{"formula": "Hf2CN", "sg": "R-3m, #166", "case": "chlorine in an interstitial position", "xc": "DFT-r2SCAN", "change in total magnetization of the cell upon insertion of one Cl atom [μ_B]": 0.00}